{"formula": "short-circuited capacitor of tetragonal P4mm PbTiO₃(001) with Ni-terminated NiAl(001) electrodes", "case": "17 cation planes thick, ending in TiO2, CsCl-type NiAl strained to fit the film, abrupt single-domain model, at the interface that the polarization points toward", "xc": "r²SCAN+rVV10", "remark": "not checked against measurements", "areal density of O(film)–Ni(electrode) contacts [per nm²]": 13.3, "shortest O(film)–Ni(electrode) distance [Å]": 1.94, "mean contact distance between the film's oxygen and the electrode's nickel atoms [Å]": 1.94, "areal density of Ti(film)–Ni(electrode) contacts [per nm²]": 26.6, "shortest Ti(film)–Ni(electrode) distance [Å]": 2.64, "mean contact distance between the film's titanium and the electrode's nickel atoms [Å]": 2.64}
{"formula": "short-circuited Ni/o-ZrO₂/Ni heterostructure (polar Pca2_1 phase, all layers (111)-oriented)", "case": "6 cation planes thick, fcc Ni strained to fit the film, abrupt single-domain model, polarization counted from cubic fluorite, at the interface that the polarization points away from", "xc": "r²SCAN+rVV10", "remark": "not checked against measurements", "areal density of O(film)–Ni(electrode) contacts [per nm²]": 13.1, "shortest O(film)–Ni(electrode) distance [Å]": 1.93, "mean contact distance between the film's oxygen and the electrode's nickel atoms [Å]": 2.03, "areal density of Zr(film)–Ni(electrode) contacts [per nm²]": 28.4, "shortest Zr(film)–Ni(electrode) distance [Å]": 2.86, "mean contact distance between the film's zirconium and the electrode's nickel atoms [Å]": 3.14}
{"formula": "short-circuited capacitor of tetragonal P4mm KNbO₃(001) with Ni-terminated NiAl(001) electrodes", "case": "17 cation planes thick, ending in KO, CsCl-type NiAl strained to fit the film, abrupt single-domain model, at the interface that the polarization points toward", "xc": "r²SCAN+rVV10", "remark": "not checked against measurements", "areal density of O(film)–Ni(electrode) contacts [per nm²]": 6.3, "shortest O(film)–Ni(electrode) distance [Å]": 1.97, "mean contact distance between the film's oxygen and the electrode's nickel atoms [Å]": 1.97, "areal density of K(film)–Ni(electrode) contacts [per nm²]": 31.7, "shortest K(film)–Ni(electrode) distance [Å]": 2.51, "mean contact distance between the film's potassium and the electrode's nickel atoms [Å]": 3.34}
{"formula": "ferroelectric orthorhombic (Pca2_1) ZrO₂ (001) film sandwiched between short-circuited NiO₂-terminated LaNiO₃(001) electrodes", "case": "8 cation planes thick, cubic perovskite LaNiO3 strained to fit the film, abrupt single-domain model, polarization counted from cubic fluorite, at the interface that the polarization points away from", "xc": "r²SCAN+rVV10", "remark": "not checked against measurements; the electrode is strained by up to 5.7%; an electrode reconstructed", "areal density of O(film)–Ni(electrode) contacts [per nm²]": 7.5, "shortest O(film)–Ni(electrode) distance [Å]": 1.77, "mean contact distance between the film's oxygen and the electrode's nickel atoms [Å]": 1.77, "areal density of Zr(film)–O(electrode) contacts [per nm²]": 7.5, "shortest Zr(film)–O(electrode) distance [Å]": 2.33, "mean contact distance between the film's zirconium and the electrode's oxygen atoms [Å]": 2.33}